First-principles data

MgTiO3 (space group P4mm) was studied in vdW-DF-C09 (remark: doubtful), where its electron band mass equals 0.90 m_e.

Within PBEsol, MgCd3S2Te2 (space group P3m1) (lattice fixed to that of MgZn3S2Te2) is found to have an electron band mass of 0.10 m_e.

Within LDA, Ruddlesden–Popper Ba3Sn2O7 is found to have an electron band mass of 0.35 m_e.

rock-salt KI (4.5 GPa) was studied in PBEsol, where its electron band mass equals 0.46 m_e. Measurements on KI (rock salt, Fm-3m) at ambient pressure find an electron mass of 0.54 m_e (polaron mass).

RbLiIBr (space group R3m) was studied in r²SCAN+D4, where its electron band mass equals 0.37 m_e.

GaPO4 (space group I-4) was studied in BLYP, where its electron band mass equals 0.59 m_e.

Within PBE, K2BiNbO6 (space group Fm-3m) is found to have an electron band mass of 0.25 m_e.

GeSi3 (space group Cm) (-1% isotropic strain within the (001) plane) was studied in PBEsol (remark: doubtful), where its electron band mass equals 0.28 m_e.

Within PBEsol, Cu2InGaO4 (space group C2/m) (7.5 GPa) is found to have an electron band mass of 0.48 m_e.

CdInGaSe4 (space group I-4) (under biaxial strain of -4.5% in the (110) plane, other dimensions fixed) was studied in PBEsol, where its electron band mass equals 0.09 m_e.

ScAlSi2O7 (space group C2) was studied in PBE, where its electron band mass equals 1.77 m_e.

Sc2GaY3N6 (space group Cm) was studied in PBEsol, where its electron band mass equals 0.32 m_e.